## amorphous form of InGaZnO<sub>4</sub>, O atom (bonded to 1 Ga and 3 Zn; 2.84 Å from the defect) at interstitial H (charge -1; as H on metal; nearest metals Ga at 1.6 Å, Zn at 1.8 Å, Zn at 2.9 Å, Zn at 3.2 Å and Zn at 3.3 Å)
r²SCAN results
remark: not checked against measurements; a learned potential made the glass; the structure isn't a minimum in HSE06; usually not the lowest form at this charge; without the cell's charged background, about 0.2 eV higher per unit of positive charge; with the core hole its sign may differ
O 1s binding energy shift without final-state effects, relative to the O average in the defect-free film: 0.46 eV
change in the atom's initial-state O 1s binding energy on introducing the defect: 0.00 eV